DFT results

PET-MAD-S 1.6 (machine-learned potential) predicts that PtAg2Au3 in #99 has a formation energy of 0.0 eV per atom.
PBEsol gives calcite-type AlBO3 a formation energy of -2.8 eV per atom.
LDA predicts that ordered Hf0.75Zr0.25S2 in #10 (remark: doubtful: it includes the strain energy of another functional's geometry) has a formation energy of -1.7 eV per atom.
PET-OMAD-S (machine-learned potential) gives ordered AlSb0.5As0.5 in #26 a formation energy of -0.3 eV per atom.
SCAN gives tetragonal WSi2 (remark: doubtful: it includes the strain energy of another functional's geometry) a formation energy of -0.3 eV per atom. When WSi2 (I4/mmm) is measured, the formation enthalpy is -92.885 kJ/mol.
PBE gives BiAsFeAlO6 in R3 a formation energy of -1.5 eV per atom.
optB88-vdW gives ordered TiCl1.5IBr0.5 in #6 a formation energy of -1.7 eV per atom.
PBE predicts that Sc4O3S3 in #155 has a formation energy of -2.5 eV per atom.
PBEsol predicts that Pt5Rh3 in #139 has a formation energy of 0.0 eV per atom.
r2SCAN predicts that AlInPO5 in P1 has a formation energy of -2.5 eV per atom.
PBE+D3(BJ) gives CdI2-type VTe2 a formation energy of -0.3 eV per atom.
PBE predicts that HfTiN2 in P4/mmm (remark: doubtful: it includes the strain energy of another functional's geometry) has a formation energy of -1.8 eV per atom.